At the r2SCAN+rVV10 level, Fe₃Si (110) (Fm-3m) deposited on Tb₂O₂Te (103) (I4/mmm) shows a shortest distance across of 2.00 Å and an interface dipole of 1.75 eV.

According to r2SCAN+rVV10, VTc (111) (Pm-3m) deposited on LuNbO₄ (010) (C2/c) has a shortest distance across of 1.83 Å and an interface dipole of -0.20 eV.